Computed values

Cd2HfSnO6 [R3], ε_biax = +3% in the (0001) plane, all other strains zero by r2SCAN meta-GGA => energy relative to the unstrained cell 31.60 meV/atom, mean in-plane stress, positive in tension 12.51 GPa
Ga3BP4 [R3m], [0001] axis strained uniaxially by +2% by GFN1-xTB (tight binding) => energy relative to the unstrained cell 3.705 meV/atom, uniaxial stress, positive in tension 2.958 GPa
Cu2ZnSiS2Te2 [C2], ε_biax = +1.5% in the (001) plane, all other strains zero by PET-MAD-S 1.6 (machine-learned potential) => energy relative to the unstrained cell 4.589 meV/atom, mean in-plane stress, positive in tension 2.154 GPa
β-lutetium disilicate, +1.5% (100) biaxial strain by PBEsol+D3(BJ) => energy relative to the unstrained cell 3.258 meV/atom, mean in-plane stress, positive in tension 2.820 GPa
rocksalt aluminium nitride, shear strain of +1.2% between the [110] and [001] directions by DFT (PBEsol) => energy relative to the unstrained cell 1.164 meV/atom, shear stress 3.760 GPa
La2SeF2Cl2 [R-3m], [1-100] axis strained uniaxially by +2.4% by PET-MAD-S 1.6+D3(BJ) (machine-learned potential) => energy relative to the unstrained cell 3.671 meV/atom, uniaxial stress, positive in tension 2.130 GPa
Ba2LaRuO6 [R-3], -1.5% (0001) biaxial strain by SevenNet-0 (machine-learned potential) (remark: not the ground state) => energy relative to the unstrained cell 3.331 meV/atom, mean in-plane stress, positive in tension -2.114 GPa
CaIn2PbBr6 [R3], [0001] axis strained uniaxially by +1.5% by DFT (PBEsol) => energy relative to the unstrained cell 0.214 meV/atom, uniaxial stress, positive in tension 0.130 GPa
SiGe7 [P-4m2], -2% uniaxial strain along [110] by DFT-LDA => energy relative to the unstrained cell 2.769 meV/atom, uniaxial stress, positive in tension -1.898 GPa
Fe6ZnGe [P4/mmm], -0.8% (001) biaxial strain by SevenNet-0 (machine-learned potential) => energy relative to the unstrained cell 0.672 meV/atom, mean in-plane stress, positive in tension -1.115 GPa
Ag4SnSb [P4/mmm], +1.5% biaxial strain in the (110) plane by OFR2 (remark: doubtful) => energy relative to the unstrained cell 2.536 meV/atom
PbSe2 (lead diselenide) [I4/mcm], [100] axis strained uniaxially by -1.5% by GFN1-xTB (tight binding) => energy relative to the unstrained cell 1.463 meV/atom, uniaxial stress, positive in tension -1.319 GPa
InAl2N3 [P3m1], +1% uniaxial strain along [0001] by r²SCAN-L => energy relative to the unstrained cell 1.222 meV/atom, uniaxial stress, positive in tension 3.515 GPa
AgCuAl2O4 [P-6m2], -3.6% biaxial strain in the (0001) plane, other dimensions held by DFT (PBEsol) => energy relative to the unstrained cell 36.87 meV/atom, mean in-plane stress, positive in tension -16.64 GPa
ordered HgS0.5Te0.5 [P-4m2], +2% (001) biaxial strain by SCAN+rVV10 => energy relative to the unstrained cell 3.586 meV/atom, mean in-plane stress, positive in tension 0.916 GPa
Pb5Se4Te [C2/m], -0.75% uniaxial strain along [001] by DFT-LDA => energy relative to the unstrained cell 0.259 meV/atom, uniaxial stress, positive in tension -0.383 GPa
NaCl-type gallium mononitride, ε_biax = -3% in the (111) plane, all other strains zero by DFT (PBEsol) => energy relative to the unstrained cell 34.73 meV/atom, mean in-plane stress, positive in tension -21.13 GPa
cubic rubidium magnesium trichloride, +1% (110) biaxial strain by DFT (PBEsol) => energy relative to the unstrained cell 0.888 meV/atom, mean in-plane stress, positive in tension 0.668 GPa
RbPtO6Cl [P312], -1% uniaxial strain along [0001] by SevenNet-0 (machine-learned potential) => energy relative to the unstrained cell 0.283 meV/atom, uniaxial stress, positive in tension -0.586 GPa
Al3PAsSb [P3m1], +0.8% biaxial strain in the (11-20) plane by DFT (PBEsol) => energy relative to the unstrained cell 1.289 meV/atom, mean in-plane stress, positive in tension 1.105 GPa
MgSc3O [Pm-3m], shear strain of +1.5% between the [110] and [001] directions by SevenNet-l3i5 (machine-learned potential) => energy relative to the unstrained cell 0.560 meV/atom, shear stress 0.663 GPa
WMo2Se2Te4 [P3m1], +2% biaxial strain in the (0001) plane, other dimensions held by DFT-LDA => energy relative to the unstrained cell 10.15 meV/atom, mean in-plane stress, positive in tension 3.496 GPa
CdSiPBi [I212121], +2.4% uniaxial strain along [010] by r²SCAN+D4 => energy relative to the unstrained cell 2.439 meV/atom, uniaxial stress, positive in tension 1.247 GPa
zinc-blende CdSe [F-43m], -3% uniaxial strain along [110] by SevenNet-l3i5 (machine-learned potential) => energy relative to the unstrained cell 3.424 meV/atom, uniaxial stress, positive in tension -1.221 GPa